{"formula": "cadmium mercury telluride CdHg2Te3", "sg": "C222", "xc": "MACE-MPA-0 (machine-learned potential)", "lowest optical phonon frequency at Γ (imaginary shown as negative) [cm^-1]": 24.07}
{"formula": "TlNaCl2", "sg": "P4/mmm", "xc": "PET-OMat-S (machine-learned potential)", "lowest optical phonon frequency at Γ (imaginary shown as negative) [cm^-1]": 21.84}
{"formula": "LaPtBi", "sg": "F-43m", "case": "on the lattice of LuPtBi", "xc": "LDA", "lowest optical phonon frequency at Γ (imaginary shown as negative) [cm^-1]": 128.8}
{"formula": "AlCu intermetallic", "sg": "P-6m2", "xc": "LDA", "lowest optical phonon frequency at Γ (imaginary shown as negative) [cm^-1]": 180.7}
{"formula": "Li6O2ClBr", "sg": "P4/mmm", "case": "+2% (001) biaxial strain", "xc": "r2SCAN", "lowest optical phonon frequency at Γ (imaginary shown as negative) [cm^-1]": 105.8}
{"formula": "zinc cadmium telluride ZnCdTe2", "sg": "P-4m2", "case": "+3.6% (001) biaxial strain", "xc": "LDA", "lowest optical phonon frequency at Γ (imaginary shown as negative) [cm^-1]": 47.11}
{"formula": "In4AsSb3", "sg": "P-4m2", "case": "at 1 GPa", "xc": "PET-OMAD-S (machine-learned potential)", "lowest optical phonon frequency at Γ (imaginary shown as negative) [cm^-1]": 37.96}
{"formula": "Al2Cu intermetallic", "sg": "I4/mmm", "case": "at 9 GPa", "xc": "PBEsol", "lowest optical phonon frequency at Γ (imaginary shown as negative) [cm^-1]": 189.6}
{"formula": "Ga2PSb", "sg": "P-4m2", "case": "on the lattice of In2PSb", "xc": "MACE-MPA-0+D3(BJ) (machine-learned potential)", "lowest optical phonon frequency at Γ (imaginary shown as negative) [cm^-1]": 84.67}
{"formula": "Ge2Si", "sg": "Imm2", "case": "at 4 GPa", "xc": "PET-MAD-S 1.6 (machine-learned potential)", "lowest optical phonon frequency at Γ (imaginary shown as negative) [cm^-1]": 87.66}
{"formula": "lead tin antimonide PbSnSb2", "sg": "R3m", "xc": "PBE", "lowest optical phonon frequency at Γ (imaginary shown as negative) [cm^-1]": 43.61}
{"formula": "AgCuAl2 intermetallic", "sg": "R3m", "xc": "EAM (force field)", "remark": "doubtful: it relaxed to a cell whose proportions differ from the given one's by over 8%", "lowest optical phonon frequency at Γ (imaginary shown as negative) [cm^-1]": 71.39}